Calculated properties

Ti3Nb3Pt2 (Pmm2); AM05 (remark: doubtful: it includes the strain energy of another functional's geometry); formation energy -0.57 eV per atom
ZrIr2Pd (#123); OFR2; formation energy -0.72 eV per atom